Calculated properties

TiN(111) bearing a full monolayer of O on the next N sites, one third of them capped with H, vs. amorphous SiO2 at 4.1 OH/nm², initial uptake of HfCl4 after the inhibitor bis(dimethylamino)dimethylsilane (100 Pa; a layer with a one-molecule gap in each cell wherever it stays), precursor at 10 Pa
functional: transition-state theory on optB88-vdW//r2SCAN+rVV10 (no better than guessing on published processes)
remark: r2SCAN+rVV10 missed its lab check on sticking probabilities; first steps on ideal surfaces, not a film's selectivity; one patch of a glass that a learned potential made; the slab has a lower form; this approach missed its lab check on selectivity; uptake on SiO2 may be too high; uptake on oxidised TiN is rough
decades of uptake selectivity, oxidised TiN over SiO2, at 150 °C: 0.1
decades of uptake selectivity, oxidised TiN over SiO2, at 250 °C: 0.5
decades of uptake selectivity, oxidised TiN over SiO2, at 350 °C: 1.0